DFT results

We ran r2SCAN+rVV10 on GaC5NH5I3 [P-1] and found that its ρ is 3.18 g/cm³, its energy relative to competing phases is 135 meV per atom and its atomisation energy per atom is 4.35 eV atom⁻¹.